First-principles data

Q: What does MACE-MPA-0 (machine-learned potential) give for the TiGeCSi (11-20) surface (P3m1) (3.6 Å film)?
A: The surface energy is 1.26 J/m².